Simulation summary

* bare GaN(10-10), Sn atom (bonded to 4 N, and to N of the surface) of intact adsorbed Sn(NMe2)4, coverage 1.01 per nm²: r2SCAN ΔSCF on r2SCAN+rVV10 geometries (remark: its lab check passed, but had no case like this; its calibration, in a metal, may not carry over) Sn 3d5/2 binding energy (referenced to the vacuum level of the adsorbate-free surface, calibrated to one measured line) 491.51 eV